PBEsol on rescaled r2SCAN geometries run on CoTi (space group Pm3̄m, cubic), C trapped at a vacancy of Co, C uptake from CH₄ with H₂ evolution, at a site bordered by 2 Co and 4 Ti, counting the cost of creating the vacancy by moving one Co to its elemental phase (remark: not checked against measurements; run without spin, though r2SCAN and PBEsol would make the crystal ferromagnetic; a site further from the vacancy may bind it more) finished: E_sol (no ZPE) = 1.78 eV, solution energy E_sol with r²SCAN ZPE = 1.25 eV
rev-vdW-DF2 run on Mo(CH3C(CH2)(CH3)N)((CH3)3CN)(N(CH3)2)2 adsorbed on Si-terminated Mo5Si3(110) finished: shortest interfacial Mo–Si bond, adsorbate Mo to surface Si = 2.63 Å, shortest bond from adsorbate Mo to surface Mo = 2.94 Å, shortest interfacial C–Si bond, adsorbate C to surface Si = 1.91 Å, shortest interfacial N–Si bond, adsorbate N to surface Si = 1.76 Å, shortest interfacial N–Mo bond, adsorbate N to surface Mo = 2.20 Å, shortest interfacial C–Mo bond, adsorbate C to surface Mo = 2.56 Å
HSE run on cubic yttria, Hf on the Y site paired with Hf on the Y site, charge -1, spin 1/2, on the Y site with 6 O at a mean 2.28 Å and the Y site with 6 O at a mean 2.28 Å, about C1 symmetry, nucleus: Y with 6 O at 2.22 to 2.40 Å, 3.8 Å from the atom with the most spin (remark: hardly checked against measurements for such a metal; the orbital term is left out, and may be large; the isotropic part lacks core polarization) finished: smallest-magnitude principal component of A(⁸⁹Y) = -23.2 MHz, intermediate-magnitude principal value of the ⁸⁹Y hyperfine tensor = -24.2 MHz, largest-magnitude principal value of the ⁸⁹Y hyperfine tensor = -32.9 MHz
RPBE ΔSCF on r2SCAN+rVV10 geometries run on p(2×1)-O/Mo(110) (0.5 ML, threefold hollow), O atom (in C13H17HfO; bonded to C and Hf, and to Mo of the surface) of reacted Hf(MeCp)2Me(OMe) (split into C13H17HfO (on Mo and O) and CH3 (on Mo)), 0.55 nm⁻² coverage (remark: its lab check passed, but had no case like this; other products may be lower) finished: O 1s core-level binding energy relative to EF (calibrated against one experimental peak) = 531.53 eV
rev-vdW-DF2 run on clean α-Al₂O₃(11̄02) surface, ordered monolayer of the alcohol C4H10O (R-OH → RO* + H*, R = butyl, H* on a surface anion) (remark: this kind of calculation missed its lab check; at one density or more, protons moved, so the layer isn't quite the equation's product) finished: grafting density that minimizes the energy per molecule (candidates 2.74 and 4.11) = 2.74 molecules/nm²
RPBE on rescaled r2SCAN geometries run on TiTaN2 (space group I41/amd), F trapped at a vacancy of Ti, F next to 6 N and 2 Ta and 1 Ti, including the vacancy's formation, F taken from HF with release of H2, removed Ti referred to the pure element (remark: not checked against measurements; the real crystal is probably full of vacancies, unlike this ideal one) finished: E_sol (no ZPE) = 4.15 eV, solution energy E_sol with r²SCAN ZPE = 4.12 eV
binary-encounter-Bethe (BEB) theory on G0W0 levels//ωB97X-D3(BJ) run on gaseous ZnBr2, name: zinc dibromide (remark: not checked against measurements) finished: incident electron energy at maximum ionization cross section = 66 eV
r²SCAN run on Ti₂AlN (space group P6₃/mmc, hexagonal), MAX phase, (0001)[21̄1̄0] shear, other stresses relaxed finished: separation of the titanium–aluminum neighbours most extended by the load when sheared to 14% strain = 3.131 Å, separation of the titanium–aluminum neighbours most extended by the load when sheared to 15.4% strain = 3.176 Å, separation of the titanium–aluminum neighbours most extended by the load when sheared to 17.5% strain = 3.248 Å, separation of the titanium–aluminum neighbours most extended by the load when sheared to 21% strain = 3.410 Å
ωB97X-D3(BJ) run on gas-phase silylation TS for NbBr₅ + Si₂Cl₆ → Nb(SiCl₃)Br₄ + SiBrCl₃, on the singlet surface finished: magnitude of the imaginary wavenumber = 164 cm⁻¹, d(Nb–Cl) of the additional bond between the reactants = 2.60 Å, order of the additional niobium-chlorine bond between the two reacting species from Mayer analysis = 0.56, q_Hirshfeld (first reactant fragment) = 0.23 e
r2SCAN on HSE06 geometries run on ordered Hf₀.₅Zr₀.₅O₂ (space group Pc, monoclinic), Al on the Zr site paired with N on the O site, polar orthorhombic phase, Hf and Zr in alternate (001) planes, charge +3, spin 1/2, on the O site with 1 Hf and 2 Zr at a mean 2.11 Å, about C1 symmetry, nucleus: Zr with 7 O at 2.09 to 2.30 Å, 3.01 Å from the atom with the most spin finished: CQ(⁹¹Zr) = 21.5 MHz, spin-up minus spin-down electron count in the atom's Voronoi cell = 0.003 electrons
r2SCAN+rVV10 on rev-vdW-DF2 geometries run on (0001) face of bare rhenium, ordered monolayer of the thiol C10H5F17S (R-SH → RS* + ½ H2, R = 1H,1H,2H,2H-perfluorodecyl), packing density 3.05 molecules/nm², 1 per supercell (remark: this kind of calculation missed its lab check; such changes were mostly too negative) finished: work function change upon coating = -0.32 eV
transition-state theory on rev-vdW-DF2//r2SCAN+rVV10 run on hydroxylated α-cristobalite SiO₂(101) with 4.9 single silanols per nm², reaction O-WCl4* + NH3 → O-WCl3(NH2)* + HCl (co-reactant's ligand exchange; following O-H* + WCl5 → O-WCl4* + HCl; the grafted W is bonded to one O and one OH of the surface), cell cross-section 1.63 nm² parallel to the surface (remark: r2SCAN+rVV10 missed its lab check on barriers; a lower path may exist; the products lie above the transition state; the saddle may be that of another motion) finished: lg(k/s⁻¹), adsorbed state → TS, at 100 °C = -4.4, lg(k/s⁻¹), adsorbed state → TS, at 200 °C = -0.4, lg(k/s⁻¹), adsorbed state → TS, at 300 °C = 2.2, lg(k/s⁻¹), adsorbed state → TS, at 400 °C = 4.0
transition-state theory on PBEsol run on Ti_1 on Rh(110) (remark: the same calculation in r2SCAN+rVV10 missed its lab check on barriers; the adatom is metastable, as it's lower once it enters or rearranges the surface) finished: k_hop,2 per path, second-easiest direction (T = 25 °C) = 1e-09 s⁻¹, k_hop,2 per path, second-easiest direction (T = 100 °C) = 1.8e-05 s⁻¹, k_hop,2 per path, second-easiest direction (T = 250 °C) = 1.2 s⁻¹, k_hop,2 per path, second-easiest direction (T = 400 °C) = 560 s⁻¹
LC-ωPBE-D3(BJ)/SMD//B3LYP-D4 run on reaction of NH₂OH, via its O atom, with the ZrO₂ cluster model Zr(OH)₃-OZr(OH)₃ that breaks the Zr–O bond in aqueous solution, extra explicit waters: 3, etchant: 1 M, path: new group binds to the metal first (remark: this method missed its lab check; includes the metal's uptake of water; the metal may hold too few waters; forms with a further bridge, which can be much lower, were left out) finished: Gibbs free energy of the reactant complex relative to the separated reactants at 25 °C = -52.0 kJ mol⁻¹, ΔG(INT) relative to isolated reactants (bond unbroken, new metal-bound group other than H₂O, T = 25 °C) = -95.5 kJ mol⁻¹, Gibbs energy of the Zr–O cleavage transition state (TS2) at 25 °C measured from the reactants at infinite separation = -44.8 kJ mol⁻¹, product-complex free energy at 25 °C, referenced to the free reactants = -70.2 kJ mol⁻¹
HSE run on rutile tin dioxide (space group P4₂/mnm, tetragonal), Cd on the Sn site, μ_tot(q = -1) = 1 μB, μ_tot(q = -2) = 0 μB (remark: such values missed their lab check) finished: spectral width of the emission at T = 0 K (e⁻ capture, initial q = -1) = 0.46 eV, PL band width W(0 K) for hole capture by the -2 state = 0.42 eV
rev-vdW-DF2 on r2SCAN+rVV10 geometries run on GeS₂ glass, reaction S-S + HCl → S-Cl + H-S of one molecule with one S-S bond, avg. over 3 typical bond sites (remark: the same calculation in r2SCAN+rVV10 missed its lab check on reaction energies; a learned potential made the glass; many such bonds gave no path) finished: ΔE_rxn (vs. free molecule + empty glass, negative = favourable) = 0.45 eV